Computed values

Within HSEsol, ZnPtF6 (space group R-3) is found to have a computed energy gap of 4.1 eV.
Within HSE03, an ultrathin sheet of ZrSSe is found to have a computed energy gap of 1.4 eV.